Computed values

1. CsDyCdSe3 (Cmcm): r2SCAN+rVV10 energy of formation -1.61 eV per atom
2. IrZnIn2 (P42/mnm, no. 136): r2SCAN meta-GGA energy of formation -0.33 eV per atom
3. MoRuIrB6 (Ama2, no. 40): r2SCAN meta-GGA energy of formation -0.32 eV per atom
4. LaSeS (Pnma, no. 62): r2SCAN meta-GGA energy of formation -2.09 eV per atom